cubic CaGeO₃ perovskite by AFQMC -> cohesive energy E_c 5.291 eV/atom